InSeO3F (P2_1/m, No. 11) by DFT (PBEsol) → lowest optical phonon at the zone centre (negative if imaginary) 26.15 cm⁻¹, mean electronic relative permittivity 3.424, long-wavelength refractive index (mean over directions) 1.850
LaAg2GeSi (I4mm, No. 107), biaxially strained by +2.4% in the (001) plane, cell otherwise fixed by hybrid DFT (HSE06) → lowest optical phonon at the zone centre (negative if imaginary) 74.48 cm⁻¹
Sc2N (P63mc), +2.4% biaxial strain in the (11-20) plane by PET-MAD-S 1.6 (machine-learned potential) → lowest optical phonon at the zone centre (negative if imaginary) 59.56 cm⁻¹
AgAlSnS4 (I-4, No. 82) by DFT (LDA) → lowest optical phonon at the zone centre (negative if imaginary) 63.71 cm⁻¹
hexagonal Pd2Ge, under biaxial strain of -1% in the (0001) plane by PET-OMat-S (machine-learned potential) → lowest optical phonon at the zone centre (negative if imaginary) 50.81 cm⁻¹
thorium nitride bromide (P4/nmm, No. 129), biaxially strained by -1.5% in the (001) plane, cell otherwise fixed by DFT (LDA) (remark: doubtful: it relaxed to a cell whose proportions differ from the given one's by over 8%) → lowest optical phonon at the zone centre (negative if imaginary) 94.78 cm⁻¹
ZrMo2C (Cmmm, No. 65) by DFT (PBEsol) → lowest optical phonon at the zone centre (negative if imaginary) 139.4 cm⁻¹
hexagonal tricobalt nitride by DFT (PBEsol) → lowest optical phonon at the zone centre (negative if imaginary) 148.1 cm⁻¹
C11b Ti2Pd by PET-OMat-S (machine-learned potential) → lowest optical phonon at the zone centre (negative if imaginary) 149.0 cm⁻¹
MgAlGaSnAs4 (I-4, No. 82), at 1 GPa by N12 → lowest optical phonon at the zone centre (negative if imaginary) 72.13 cm⁻¹
Hf2ZrSSe5 (Cm, No. 8), under biaxial strain of -2% in the (001) plane by r2SCAN+D3(BJ) → lowest optical phonon at the zone centre (negative if imaginary) 59.05 cm⁻¹
MgHg3ZnTe5 (R3m, No. 160), +2.4% [11-20] uniaxial strain by MACE-MPA-0 (machine-learned potential) → lowest optical phonon at the zone centre (negative if imaginary) 18.86 cm⁻¹